Computed values

Formula; Symmetry; System; Theory; Remark; Result
HfZrO4; Pc, No. 7; missing Hf atom, polar orthorhombic phase, Hf and Zr in alternate (001) planes, charge -1, spin 1/2, about C1 symmetry, nucleus: Hf with 7 O at 2.08 to 2.29 Å, 2.98 Å from the atom with the most spin; hybrid DFT (HSE06); "the state is in doubt; the isotropic part lacks core polarization"; "isotropic hyperfine coupling constant of ¹⁷⁷Hf 25.6 MHz; axial hyperfine constant b of hafnium-177 with A∥ = a + 2b 3.72 MHz"
TiC; Fm-3m, No. 225; one B atom captured by the Ti monovacancy, B next to 4 C, host C displaced off the lattice sites, including the vacancy's formation, B taken from B2H6 with release of H2, removed Ti referred to the pure element; r²SCAN+rVV10 on rescaled r²SCAN geometries; not checked against measurements; "solution energy without ZPE correction 5.54 eV; solution energy E_sol with r²SCAN ZPE 5.21 eV"
bare Ru(0001); -; C atom (bonded to 3 H and C) of intact adsorbed EtSH, coverage 0.99 per nm²; r²SCAN+rVV10; at best metastable, as a reacted form is lower; "C-H bond distance 1.09 Å; d_C-C 1.51 Å; height z (z = 0 at the top heavy atom of the adsorbate-free surface) 3.8 Å"
conversion of HCl and Ge(OH)3(OSiH3) to SiH3(OH) and GeCl(OH)3 in an aqueous medium; -; undissociated molecules at 1 mol/L in pure water, no explicit solvent; ωB97M-V/SMD//B3LYP-D4; checked against only a few measurements; "reaction free energy at 25 °C -26.1 kJ/mol; electronic energy difference ΔE_el (products minus reactants) -28.0 kJ/mol"
an adatom of Cu on free-standing monolayer 2H-MoSe2; -; -; hybrid DFT (HSE06); not checked against measurements; E^f[D^0] with fcc Cu as the Cu reservoir 2.22 eV
clean InP(110); -; "reaction PH2C(CH3)3(g) → PHC(CH3)3* + H* (dissociative adsorption; PHC(CH3)3 goes to the In atom and H to the P atom) at two bonded surface atoms (bare In and bare P), 1.47 nm² cell"; transition-state theory on r²SCAN+rVV10; this method missed its lab check on barriers; "decadic logarithm of the unimolecular rate constant (s⁻¹) for reaction of the adsorbed complex at 400 °C 3.7; decadic logarithm of the unimolecular rate constant (s⁻¹) for reaction of the adsorbed complex at 550 °C 5.4; decadic logarithm of the unimolecular rate constant (s⁻¹) for reaction of the adsorbed complex at 700 °C 6.6"
low-density a-InGaZnO4 model with ρ = 4.75 g·cm⁻³; -; O atom (bonded to 1 In and 2 Ga at 1.82 to 2.10 Å) (the higher in coupling of 2 such), defect-free, quenched sample 4; DFT (r2SCAN); "such values missed their lab check; a learned potential made the glass"; "¹⁷O quadrupolar coupling constant C_Q 5.47 MHz; η (EFG) 0.14"
SiH(CH3)3* → SiH(CH3)2* + CH3* on Ni(111); -; -; harmonic transition-state theory on RPBE//rev-vdW-DF2; it probably has a faster way to split; "log10 k_b (s⁻¹ per site, unit coverages) at 300 °C -6.6; log10 of the fraction of gas-phase collisions with the surface that lead to reaction at 300 °C -22.0"
a-InGaZnO (In:Ga:Zn = 2:1:2); -; "In atom (bonded to 5 O; 2.65 Å from the defect) at interstitial H (charge +1; as a hydroxyl; nearest metals In at 2.5 Å, In at 2.7 Å, In at 2.8 Å, Zn at 2.8 Å and In at 2.9 Å)"; DFT (r2SCAN); "such values missed their lab check, which had only other elements; a learned potential made the glass; includes a lasting rearrangement of the glass"; "C_Q (e²qQ/h) of ¹¹⁵In -238 MHz; η (EFG) 0.20"
surface-bound SiFI3 on silicon-terminated tetragonal WSi2(112); -; -; RPBE//rev-vdW-DF2; the same calculation in rev-vdW-DF2 missed its lab check; "energy of adsorption (negative = exothermic) 0.32 eV; formation energy w.r.t. HF(g) + SiH4(g) + HI(g) + H2(g) -2.49 eV"
OH-terminated amorphous Ta2O5 (4.7 OH nm⁻²); -; reaction O-H* + Ru(PhEt)(Et-chd) → O-Ru(Et-chd)(PhEt·H)* (Ru(PhEt)(Et-chd) = (1-ethyl-1,4-cyclohexadiene)(ethylbenzene)ruthenium), 1.27 nm² cell, gas at 10 Pa; transition-state theory on rev-vdW-DF2//r²SCAN+rVV10; "this method missed its lab check on sticking probabilities; a lower path may exist; one patch of a glass that a learned potential made; the slab has a lower form; with estimated vibrations"; log10(k/s⁻¹) from the adsorbed state at 250 °C 2.5
gas-phase dissociative electron attachment e⁻ + SnMe3Br → SnMe3⁻ + Br; -; -; CCSD(T)//ωB97X-D3(BJ); not checked against measurements; thermochemical threshold E_th(0 K) 2.08 eV
clean Mo(110) surface; -; "reaction Mo(cht)(CO)3 → Mo(cht)(CO)2* + CO* (Mo(cht)(CO)3 = tricarbonyl(cycloheptatriene)molybdenum) at a full inhibitor layer of 3-hexyne (bound by hexyne → C6H9* + ½ H2; 3.3 per nm²), less one molecule per cell,, 1.54 nm² cell, gas at 10 Pa"; transition-state theory on r²SCAN+rVV10; "not checked against measurements; a spectator ligand has slipped on or left its metal; from a constrained structure, not a true saddle; with estimated vibrations"; "base-10 logarithm of the reverse rate coefficient in s⁻¹ at 250 °C 6.7; log10 of the reaction probability at 250 °C 0.0"
post-reaction complex of the ligand exchange Co(CH2CHCH2)(CO)3 + AlH3 → CoH(CO)3 + AlH2(CH2CHCH2) in the gas phase; -; singlet; ωB97X-D3(BJ); -; "S_rel (298 K, 1 bar, separated reactants as zero) -127.4 J/(mol K); additional inter-reactant Co–Al bond distance 2.39 Å; MBO of the extra Co–Al bond between the two reactants 0.51; additional inter-reactant Co–H bond distance 1.60 Å; MBO of the extra Co–H bond between the two reactants 0.42; net Hirshfeld charge on the first reactant moiety -0.12 e"
gas-phase reaction BMe2(OMe) → BMe2 + OMe; -; -; a collision-limit estimate on ωB97M(2)//PBE0-D3(BJ); not checked against measurements; "log₁₀ of the upper-bound high-pressure-limit rate coefficient in s⁻¹ at 200 °C -44.0; log₁₀ of the upper-bound high-pressure-limit rate coefficient in s⁻¹ at 300 °C -33.0; log₁₀ of the upper-bound high-pressure-limit rate coefficient in s⁻¹ at 400 °C -25.2"
Cu(110) slab with a single Mg-for-Cu substitution at 2.5 Å depth; -; -; RPBE on rescaled rev-vdW-DF2 geometries; the same calculation in rev-vdW-DF2 missed its lab check on pure metals; "substitutional energy of Mg at the Cu site (μ_Mg and μ_Cu from the pure solids) -0.18 eV; impurity segregation energy, E(this site) − E(same site type 3.7 Å deep) -0.09 eV"
amorphous WO3 with 4.1 OH per nm² (a model of tungsten's native oxide); -; reaction O-H* + Ru(EtCp)(NC4H4) → O-Ru(NC4H4)* + EtCpH (Ru(EtCp)(NC4H4) = (ethylcyclopentadienyl)(pyrrolyl)ruthenium), 1.46 nm² cell; rev-vdW-DF2//r²SCAN+rVV10; "r2SCAN+rVV10 missed its lab check on barriers; a lower path may exist; one patch of a glass that a learned potential made"; "activation barrier from the adsorbed state 1.49 eV; apparent activation energy relative to the separated reactants 0.16 eV"
the gas-phase ligand exchange RhCl(CO)2 + Al(CH3)3 → Rh(CH3)(CO)2 + Al(CH3)2Cl; -; -; ωB97X-D3(BJ); -; "entropy of reaction at 298 K and 1 bar 9.9 J/(mol K); ZPE contribution to the enthalpy of reaction 0.7 kJ/mol"
a shorted capacitor of wurtzite Al0.67Sc0.33N (0001) between Ti-ended TiN(111) electrodes; -; 8 cation planes thick, ordered alloy with zigzag chains of the rarer cation, rock-salt TiN strained to fit the film, abrupt single-domain model, with 1 N added for each outermost cation at its top interface; RPBE on r²SCAN+rVV10 geometries; "not checked against measurements; the electrode is strained by up to 5.6%; an electrode reconstructed"; "average electron barrier of the two contacts, poled up minus poled down -0.48 eV; areal energy difference ΔE/A (polarised up minus polarised down) -2.05 J m-2"
polar orthorhombic HfO2 (space group Pca2_1) with 12.5% of the cations replaced by Y and 12.5% by Nb; -; stress-free, one quasi-random Hf24Y4Nb4O64 cell; DFT (LDA); not checked against measurements; ⟨ε_∞⟩ 5.34
3-layer stack of α-In2Se3 (fourfold side down) in AbBcA BcCaB CaAbC stacking; -; sites lettered from the bottom, anions in capitals; rev-vdW-DF2 with spin-orbit coupling; "not checked against measurements; rough, as the gap is nearly or fully closed"; "average electrostatic potential at the atoms of layer 2 relative to those of layer 1 (layers numbered from the bottom) -641.1 mV; average electrostatic potential at the atoms of layer 3 relative to those of layer 2 (layers numbered from the bottom) -603.7 mV"
an isolated pair of neutral N and Rh atoms; -; lowest electronic state found, spin-unrestricted; scalar-relativistic Hartree-Fock; unlike r2SCAN's; "number of excess majority-spin electrons at a distance of 0.7 Å 2; number of excess majority-spin electrons at a distance of 1.2 Å 2; number of excess majority-spin electrons at a distance of 1.3 Å 2"
(2×1)-reconstructed Ge(100) surface with each dimer capped by one OH and one H and all OH on the same side of the row; -; band of the symmetric Mo-O stretch of O bonded to Mo (one mode per cell) at the reacting site after the step O-H* + MoO2Cl2 → O-MoO2Cl* + HCl, 1.3 nm² cell; DFT (PBEsol); "not checked against measurements; the product may have lower forms"; absolute IR intensity A per cell (E-field perpendicular to the surface) 1.6 km/mol
fluorinated bixbyite In2O3(111) at a bridging F coverage of 3.4 nm⁻²; -; etch step *InF2 + HCl(g) → *InF2-Cl + H (on 1 O) (HCl splitting its H-Cl bond), 1.78 nm² cell; HSE06-D3(BJ)//r²SCAN+rVV10; not checked against measurements; product energy relative to the separated reactants -1.43 eV
an O vacancy with added N near the interface of amorphous Al2O3 on amorphous InGaZnO4; -; 0.4 Å into the amorphous Al2O3 from interface 2; hybrid DFT (HSE06); one site in one model; "net magnetic moment (spin only) in charge state -1 0.00 Bohr magnetons; shortest interatomic distance from the N atom to a bonded neighbour, Al, charge state -1 1.808 Å; IAO atomic charge of N for the defect in charge state -1 -1.06 e"
gaseous GaCl3(NMe3); -; name: trichloro(trimethylamine)gallium; ωB97M-V//ωB97X-D3(BJ); -; cation total energy change from the neutral's equilibrium geometry to its own (a weakly bound complex of fragments) -1.64 eV
adsorbed CH3CH2CH on Al-terminated RuAl(100); -; -; RPBE//rev-vdW-DF2; the same calculation in rev-vdW-DF2 missed its lab check; formation energy w.r.t. CH4(g) + H2(g) 3.07 eV
solid B3N3H3Br3 (SMILES BrB1NB(Br)NB(Br)N1); -; molecular crystal, space group Pnma, 4 formula units per primitive cell; rev-vdW-DF2; "this method missed its lab check on differences between like compounds; probably too high, as the crystal has no thermal expansion or disorder"; molar sublimation entropy Δ_subS_m(298 K, 1 bar) 186 J/(mol K)
H/Si(111) (1 ML, one H on each top Si); -; "O atom (in C2H5O2; bonded to C, and to Si of the surface) of reacted acetic acid (turned into C2H5O2 (with H from the slab, on Si)), coverage 0.87 per nm²"; r²SCAN ΔSCF on r²SCAN+rVV10 geometries; other products may be lower; O 1s BE (vs. E_vac of the adsorbate-free surface, one-point calibration to experiment) 536.41 eV
isolated neutral Li–Ge diatomic system; -; lowest electronic state found, relative to the separate atoms; scalar-relativistic ωB97M-V; not checked against measurements; "energy relative to the separated atoms at R = 0.07 Å 11631.8 eV; energy relative to the separated atoms at R = 0.1 Å 6807.6 eV; energy relative to the separated atoms at R = 0.125 Å 4742.7 eV; energy relative to the separated atoms at R = 0.15 Å 3448.4 eV; energy relative to the separated atoms at R = 0.2 Å 1966.7 eV; energy relative to the separated atoms at R = 0.25 Å 1209.9 eV"
SiIOCH3(ads) → CH3O(ads) + SiI(ads) on TaSi2(10-12) with Si termination; -; -; harmonic transition-state theory on RPBE//rev-vdW-DF2; -; log10 k_b (s⁻¹ per site, unit coverages) at 300 °C 7.8
OH-terminated amorphous Al2O3 (7.2 OH nm⁻²); -; reaction O-H* + Si(nPr)Cl3 → O-Si(nPr)Cl2* + HCl (Si(nPr)Cl3 = trichloro(propyl)silane), 1.11 nm² cell, gas at 10 Pa; transition-state theory on ωB97M-V//r²SCAN+rVV10; "r2SCAN+rVV10 missed its lab check on sticking probabilities; one patch of a glass that a learned potential made; other bonds change too; the slab has a lower form"; "base-10 logarithm of the reverse rate coefficient in s⁻¹ at 250 °C 4.6; log10 of the reaction probability at 250 °C -0.1"